Calculated properties

r²SCAN predicts that Sc_Ru at the (111) CTB in ruthenium (space group Fm-3m) (remark: this method missed its lab check; the reference site may not be converged) has a change in fault energy per 1% of sites, estimated for a dilute random solid solution of -1.7 mJ/m².

r²SCAN gives the 9 non-hydroxyl O atoms (those within 4 Å of the defect) at interstitial H (charge -1; as a hydroxyl; nearest metals Ga at 2.5 Å, Ga at 2.6 Å, In at 2.7 Å, In at 2.7 Å and In at 2.8 Å) in amorphous In-Ga-Zn oxide (In:Ga:Zn = 2:1:1) (remark: not checked against measurements; a learned potential made the glass; metals trap two of the electrons, and in HSE06 such forms are almost never as stable as charge +1; includes a lasting rearrangement of the glass; without the cell's charged background, about 0.2 eV higher per unit of positive charge) an initial-state contribution to the mean oxygen 1s binding-energy shift from the same atoms in the absence of the defect of 0.01 eV.

RPBE on rescaled r2SCAN geometries predicts that the N interstitial in iridium (space group Fm-3m) (N absorbed from N2 gas into its preferred site, coordinated to 4 Ir) (remark: the same calculation in r2SCAN missed its lab check on heats of solution) has an E_sol (no ZPE) of 3.15 eV and a zero-point-corrected dissolution energy (zero-point term from r²SCAN) of 3.21 eV.

r2SCAN+rVV10 predicts that the etch step (*Ge)2(*SiH)GeH + NF2(g) → (*Ge)2(*SiH)Ge• + NHF2(g) (NF2• taking H) on Si0.5Ge0.5(100)-(2×1), with one H on each dimer atom (1.22 nm² cell) (remark: this method missed its lab check on barriers; one random arrangement of the alloy; semilocal DFT tends to lower or remove radicals' barriers) has an E(TS) − E(adsorbed reactants) of 0.27 eV, a ΔETS vs. isolated reactants of 0.12 eV, an activation energy of the reverse reaction starting from the adsorbed products of 0.46 eV and an overall energy barrier (largest increase from any state to a subsequent one, including desorption) of 0.28 eV.

CCSD(T)//ωB97X-D3(BJ) predicts that IrHCl2 → IrHCl + Cl (gas phase) (remark: not checked against measurements) has a D_0 of 3.78 eV.

r2SCAN-D4/SMD//B3LYP-D4 gives the aqueous reaction H2O2 + GeH2(SiH3)2 → GeH2(OOH)(SiH3) + SiH4 (undissociated molecules at 1 mol/L in pure water, no explicit solvent) (remark: checked against only a few measurements) a Gibbs free energy of reaction at 25 °C of 5.2 kJ/mol.

HSE06 on r2SCAN geometries gives a Ga atom (bonded to 4 O; 3.82 Å from the defect) at an O vacancy (charge +2; the missing O was bonded to 3 In and 1 Ga; nearest metals In at 2.2 Å, Ga at 2.3 Å, In at 2.5 Å, In at 2.6 Å and Ga at 3.8 Å) in amorphous indium gallium oxide with an atomic In:Ga ratio of 1:1 (remark: such values missed their lab check; a learned potential made the glass) a quadrupole interaction constant C_Q of the ⁷¹Ga nucleus of -22.8 MHz.

PBE0-D3(BJ)//ωB97X-D3(BJ) predicts that dissociative electron ionisation of an isolated CBrI3 molecule into CI3⁺, atomic bromine and 2 outgoing electrons has a thermodynamic threshold (T = 0 K) of 9.57 eV.

binary-encounter-Bethe (BEB) theory on Hartree-Fock orbitals with an ωB97M-V threshold gives gaseous HfMe2 (name: dimethylhafnium) (remark: not checked against measurements; Hartree-Fock's electronic state may differ from DFT's; the spin-orbit correction may lower a closed shell slightly too much) a maximum total electron ionization cross section σ_max of 12.1 Å² and an electron impact energy at maximum σ_ion of 60 eV.

RPBE//rev-vdW-DF2 gives the reaction CH2CC* + O* → CHCC* + OH* on Co(0001) an activation energy Ea (reference: reactants adsorbed separately) of 1.36 eV.

ωB97M-V//PBE0-D3(BJ) predicts that the gas-phase reaction Ge(NEt2)4 → Ge(NEt2)3 + NEt2 (remark: not checked against measurements) has a bond dissociation enthalpy at 298 K of 309.5 kJ/mol, a ΔGr at 298 K and 1 bar of 240 kJ/mol, a ΔGr at 500 K and 1 bar of 193 kJ/mol and a ΔGr at 700 K and 1 bar of 147 kJ/mol.

B2GP-PLYP-D3(BJ)//ωB97X-D3(BJ) predicts that the gas-phase ion-pair formation e⁻ + SeMe(CF3) → SeMe⁺ + CF3⁻ + e⁻ (remark: not checked against measurements) has a thermodynamic threshold (T = 0 K) of 9.82 eV.